Simulation summary

an isolated neutral C–Ge atom pair (lowest electronic state found, relative to the separate atoms) was studied in scalar-relativistic CCSD(T) (remark: not checked against measurements), where its interaction energy (0.4 Å apart) equals 787.0 eV, its interaction energy (0.45 Å apart) equals 556.1 eV, its interaction energy (0.5 Å apart) equals 399.2 eV, its interaction energy (0.6 Å apart) equals 217.7 eV, its interaction energy (0.7 Å apart) equals 126.7 eV and its interaction energy (0.8 Å apart) equals 76.92 eV.
the aqueous cleavage of the Si-O bond of Si(OH)3-OAl(OH)3⁻ (a cluster model of a silicate of Al) by HF with H3O⁺ (3 further explicit waters, etchant at 1 mol/L, its parts already together, associative path) was studied in LC-ωPBE-D3(BJ)/SMD//B3LYP-D4 (remark: this method missed its lab check; in ωB97M-V/SMD it lies below a neighboring minimum, so is no barrier from that side; includes the metal's uptake of water; the metal may hold too few waters; forms with a further bridge, which can be much lower, were left out), where its Gibbs energy of the second transition state relative to the separated reactants (2 H transfers, 25 °C) equals -3.6 kJ/mol and its Gibbs energy of the fourth transition state relative to the separated reactants (H transfer, 25 °C) equals -3.2 kJ/mol.
Within B3LYP-D4/C-PCM, the oxidation of SiH(SiH3)2-SiH3 (a cluster analogue of silicon) at its Si-Si linkage by H2O2 plus HCl in aqueous media (3 further explicit waters, etchant at 1 mol/L, its parts already together, one-step oxidation) (remark: this method missed its lab check) is found to have a Gibbs energy rise at 25 °C (between the two points that set ωB97M-V's barrier) of 124.3 kJ/mol.
An O atom (bonded to 3 In and 1 Zn at 1.97 to 2.30 Å) in amorphous InGaZnO_x (In/Ga/Zn molar ratio 2/1/3) (defect-free, quenched sample 1) was studied in LAK on r²SCAN geometries (remark: such values missed their lab check; a learned potential made the glass), where its quadrupole coupling C_Q of ¹⁷O equals -1.86 MHz.
Within RPBE//rev-vdW-DF2, the reaction Ru(dmpd)2(g) + 3 CH3CH(CH3)OH(g) → Ru(s) + 3 CH3C(CH3)O(g) + 7 C2H4(g) (dmpd: 2,4-dimethylpentadienyl) (remark: this method missed its lab check, putting depositions too far uphill) is found to have an electronic reaction energy of 2.51 eV, a reaction free energy with each gas at 1 bar (200 °C) of -3.22 eV, a reaction free energy with each gas at 1 bar (300 °C) of -4.28 eV and a reaction free energy with each gas at 1 bar (400 °C) of -5.33 eV.
Within HSE06-D3(BJ) on r²SCAN+rVV10 geometries, a parallel bilayer of PtS2 on H-MoTe2 in AbA BcA stacking (sites lettered from the bottom, anions in capitals, strained to a common lattice) (remark: not checked against measurements) is found to have an electrostatic potential step (vacuum above minus below) of -306.6 mV.
a freestanding (10-10)-oriented α-Al2O3 (corundum structure, R-3c) film 12 cation layers thick (indexed on a 4.8 × 4.8 × 13.0 Å cell, with 2 × (O replaced by 2 F) on each face per 62 Å² cell) was studied in r²SCAN+rVV10 (remark: not checked against measurements), where its mean bond length of F bound to 1 cation (at the face with the higher vacuum level) equals 1.69 Å, its mean Bader charge of F bound to 1 cation (at the face with the higher vacuum level) equals -0.86 e, its mean bond length of F bound to 2 cations (at the face with the higher vacuum level) equals 1.84 Å, its mean Bader charge of F bound to 2 cations (at the face with the higher vacuum level) equals -0.88 e, its mean bond length of O bound to 2 cations (at the face with the higher vacuum level) equals 1.73 Å and its mean Bader charge of O bound to 2 cations (at the face with the higher vacuum level) equals -1.62 e.
thermal ALD of Al3Ta on Al-terminated Al3Ta(110) from Ta(N(CH3)2)5, then Al(CH3CH(CH2)CH3)3 (doses: 10 Pa for 2 s then 100 Pa for 10 s, with 5 s purges) was studied in a mean-field microkinetic model on r²SCAN+rVV10//rev-vdW-DF2 (worse than guessing on published processes) (remark: this model missed its lab check; the model has no sink for the precursor's carbon, so any that stays limits growth; saturation is unsure, as dense layers rebuild the surface; the cycles deposit an excess of the co-reactant's metal, with solid Al4C3 favoured; the co-reactant alone keeps depositing its own metal), where its net Al growth per cycle (200 °C) equals 3600 atoms/nm² and its net Ta growth per cycle (200 °C) equals 0.12 atoms/nm².
gaseous Y(MeCp)3 (name: tris(methylcyclopentadienyl)yttrium) was studied in binary-encounter-Bethe (BEB) theory on Hartree-Fock orbitals with an ωB97M-V threshold (remark: not checked against measurements; Hartree-Fock's electronic state may differ from DFT's), where its total electron-impact ionization cross section at 8 eV equals 0.264 Å², its total electron-impact ionization cross section at 10 eV equals 2.17 Å², its total electron-impact ionization cross section at 12 eV equals 4.65 Å², its total electron-impact ionization cross section at 15 eV equals 8.58 Å², its total electron-impact ionization cross section at 20 eV equals 17.5 Å² and its total electron-impact ionization cross section at 30 eV equals 31.0 Å².
Within HSE06 (relaxed in HSE06), low-density amorphous InGaZnO4 (4.75 g/cm³) with one O atom replaced by N (at an O site originally bonded to Ga at 1.86 Å, Ga at 1.89 Å, In at 2.23 Å) (remark: a learned potential made the glass; not checked against measurements, and a related check on crystals missed; one site in one model; includes a lasting rearrangement of the glass) is found to have a transition level below conduction band (+1/0) of 0.69 eV, a transition level above valence band (+1/-1) of 1.73 eV and a transition level above valence band (+1/0) of 2.03 eV.
Within r²SCAN+rVV10, a rearranged NH2- and NH-terminated amorphous Si3N4 surface in which 2.6 NH2 groups per nm² have been replaced by chlorine (1.16 nm² cell) (remark: one patch of a glass that a learned potential made) is found to have a mean Bader charge before the modification (surface Si bonded to 1 Cl of the added atoms) of 3.19 e, a mean Bader charge after the modification (surface Si bonded to 1 Cl of the added atoms) of 3.14 e, a mean length of the intact back bonds to N before the modification (surface Si bonded to 1 Cl of the added atoms) of 1.768 Å and a mean length of the intact back bonds to N after the modification (surface Si bonded to 1 Cl of the added atoms) of 1.756 Å.
the loss of one H atom from adsorbed C2H6 to the Al/Co-terminated CoAl(110) surface, leaving C2H5* and H* was studied in rev-vdW-DF2 (remark: this method missed its lab check), where its activation barrier from the adsorbed reactant equals 0.57 eV and its energy of the transition state relative to the gas-phase reactant equals 0.35 eV.
Within ωB97M-V//ωB97X-D3(BJ), gaseous TeH (name: tellurium monohydride) (remark: not checked against measurements) is found to have a vertical ionization energy of 9.07 eV, an adiabatic ionization energy of 9.07 eV, a vertical electron affinity of 1.96 eV and an anion vertical detachment energy of 1.96 eV.
gaseous PdCl(PMe3) (name: chloro(trimethylphosphine)palladium) was studied in ωB97M-V//ωB97X-D3(BJ) (remark: not checked against measurements), where its adiabatic electron affinity equals 2.15 eV.
the gas-phase dissociative ionization e⁻ + GeMe2(vinyl) → GeMe(vinyl) + CH3⁺ + 2 e⁻ was studied in PBE0-D3(BJ)//ωB97X-D3(BJ) (remark: not checked against measurements), where its thermochemical threshold energy at 0 K equals 12.06 eV.
Within transition-state theory on RPBE with r²SCAN+rVV10's prefactor, a single Ru adatom on the W_0.75Ag_0.25 top layer of W(110) (remark: not checked against measurements; the added element's arrangement is assumed) is found to have a rate per path of hopping in the easiest direction (25 °C) of 4e-23 s⁻¹, a rate per path of hopping in the easiest direction (100 °C) of 4.4e-16 s⁻¹, a rate per path of hopping in the easiest direction (250 °C) of 4.6e-08 s⁻¹ and a rate per path of hopping in the easiest direction (400 °C) of 0.0013 s⁻¹.
Within r²SCAN, polar orthorhombic HfO2 (space group Pca2_1) with 3.12% of the cations replaced by Y and 3.12% by Ta (stress-free, one quasi-random Hf30YTaO64 cell, uniform polarization reversal with oxygen crossing the cation planes, through Pbcm) (remark: not checked against measurements) is found to have a switching barrier of 178.3 meV per formula unit, an energy of the reversed state relative to the start, with the dopants left in place of 0.3 meV per formula unit and a spontaneous polarization (half the charge switched along c) of 69.4 μC/cm².
Within CCSD(T)//PBE0-D3(BJ), the gas-phase reaction FeCp(SiH3)(CO)2 → FeCp(SiH3)(CO) + CO (remark: a ground state's spin is unsure; a large T1 diagnostic) is found to have a bond dissociation enthalpy at 298 K of 219.9 kJ/mol.
Within HSE06//r²SCAN+rVV10, Ge(111):H (one H per top Ge atom) after 7.2 nm⁻² of the H is displaced by I (1.25 nm² cell) (remark: r2SCAN+rVV10 missed its lab check on level shifts) is found to have a shift of the vacuum level from the unmodified surface (against the potential deep in the slab) of 0.80 eV.
adsorbed CF3C(O)CC(CF)O on Cu(111) was studied in rev-vdW-DF2 (remark: this method missed its lab check), where its formation energy (against H2O(g), CH4(g), HF(g) and H2(g)) equals 10.93 eV.
A Ga atom (bonded to 4 As at 2.44 to 2.48 Å; 6.2 Å into the GaAs from the interface) in a stack of HfO2 on Ga-terminated GaAs(001) was studied in HSE06 (remark: one small model of the interface), where its intrinsic-atomic-orbital (IAO) charge of Ga (ground state) equals 0.08 e.
Within ωB97X-D3(BJ), gaseous BEtCl⁻ (singlet, anion of: chloro(ethyl)boron) is found to have a B-C distance (center to ligand) of 1.605 Å, a B-Cl distance of 1.909 Å and a C-B-Cl angle of 104 degrees.
Within r²SCAN-D4//PBE0-D3(BJ), the gas-phase reaction SiPh(OMe)3 + H2O → Si(OH)(OMe)3 + C6H6 (remark: not checked against measurements) is found to have a reaction enthalpy at 298 K of -106.5 kJ/mol.
Within rev-vdW-DF2, SiCl2F adsorbed on Si-terminated t-WSi2(112) (remark: this method missed its lab check; some starts fell apart, so it may be short-lived) is found to have a formation energy (against HF(g), SiH4(g), HCl(g) and H2(g)) of -3.89 eV.